Calculated properties

r²SCAN+rVV10 run on Si4TeS2 [Pmn21] finished: G-modulus = 19 GPa, Young's modulus E = 46 GPa
r²SCAN run on cubic Gd2W3O12 [P213] finished: G-modulus = 15 GPa, Young's modulus E = 39 GPa
r²SCAN+rVV10 run on orthorhombic Rb2NaSbSe2S2 [Fmm2] finished: magnetic moment per atom = 0.00 μB per atom
r²SCAN+U run on tetragonal Na2PbNiO4 [P4122], temperature: 300 (remark: without scattering by spins) finished: r2SCAN+U Boltzmann-transport lattice thermal conductivity κ_l along the highest-κ direction at 300 K = 5.57 W/m-K, average κ_L at 300 K without isotope scattering (r2SCAN+U, phonon BTE) = 4.80 W/m-K, BTE-calculated LTC along the a axis at 300 K using r2SCAN+U = 4.39 W/m-K, b-axis κ_L at 300 K from the phonon BTE with r2SCAN+U = 4.39 W/m-K, r²SCAN+U Boltzmann transport lattice thermal conductivity κ_lat along [001] at 300 K = 5.57 W/m-K
r²SCAN run on monoclinic YCuO2 [P2/c] finished: E_f = -2.57 eV per atom
r²SCAN+U run on NiPd4O5 [Cccm] finished: K_0 = 175 GPa
r²SCAN run on orthorhombic NaPtH3 [Cmcm] finished: crystallographic density D_x = 7.14 g cm⁻³, cohesive energy = 3.00 eV per atom, DOS at the Fermi level = 0.089 per eV per atom
r²SCAN+rVV10 run on tetragonal Zn7CoTe8 [P-4m2] finished: magnetic moment per atom = 0.00 μB per atom